Calculated properties

Tb5S7 (space group C2/m) by r2SCAN meta-GGA → mean atomic volume 23.1 Å³/atom